{"formula": "rhombohedral Ta3Nb3InSn", "sg": "R3", "xc": "DFT (PBE)", "calculated density [g/cm^3]": 11.59, "signed distance to the hull of all other phases (positive above) [meV per atom]": 75, "cohesive energy [eV/atom]": 6.37, "DOS(EF) [per eV per atom]": 1.31}
{"formula": "monoclinic CuBe2AlSe4", "sg": "Pc", "xc": "DFT (r2SCAN)", "high-frequency dielectric constant ε∞ (r2SCAN)": 6.17}